Computed values

1. monoclinic Ba₄Gd₂Co₂O₁₁ in C2: DFT (r2SCAN) cell volume per atom 17 Å3/atom
2. tetragonal EuRhAlH in P4/nmm: DFT (r2SCAN) magnetic moment 1.8 Bohr magnetons per atom
3. triclinic BeGa₃SbTe₄ in P1: hybrid DFT (HSE06) theoretical E_g (direct) 2.03 eV
4. HgCr2Se4 in Imma: DFT (r2SCAN) cell volume per atom 23 Å3/atom
5. tetragonal Rb₂PdI₄ in P4/mmm: r2SCAN+rVV10 density 4.24 g cm⁻³, formation energy with respect to competing phases 20 meV per atom, crystal binding energy relative to isolated atoms 2.78 eV atom⁻¹
6. monoclinic LiBAs₂ in Pm, no spin: DFT (r2SCAN) elastic shear modulus 37 GPa, E-modulus 91 GPa
7. orthorhombic LiBeBO₃ in C222₁: DFT (r2SCAN) ΔH_f -2.6 eV atom⁻¹
8. BaCaSn in Pnma: r2SCAN+rVV10 elastic shear modulus 20 GPa, E-modulus 50 GPa
9. orthorhombic Cd₃PI₃ in Cmc2₁: DFT (PBE) density 4.66 g cm⁻³, formation energy with respect to competing phases -18 meV per atom, crystal binding energy relative to isolated atoms 1.83 eV atom⁻¹
10. tetragonal VFeRh in I4mm: DFT (r2SCAN) maximum magnetic moment on an individual atom 2.87 μ_B, magnetisation μ_0M 0.00 T, unsigned degree of spin polarisation at E_F 0.0 %
11. aphthitalite (K₁.₅Na₀.₅SO₄): DFT (PBE) ΔH_f -1.8 eV atom⁻¹
12. hexagonal ScMn₆Al₂Ge₄ in P6/mmm: DFT (r2SCAN) density 6.18 g cm⁻³, crystal binding energy relative to isolated atoms 3.78 eV atom⁻¹, electronic DOS g(E_F) 0.528 per eV per atom